First-principles data

Within DD-PBE0 on HSE06 geometries, Ti-site Cu (Cu<sub>Ti</sub>) in anatase titanium dioxide (I4<sub>1</sub>/amd, no. 141) (charge +2, spin 5/2, about Cs symmetry, nucleus: Ti with 6 O at 1.83 to 2.32 Å, 3.33 Å from the atom with the most spin) (remark: not checked against measurements; a lower, rearranged state exists) is found to have a C<sub>Q</sub>(⁴⁷Ti) of 40.2 MHz.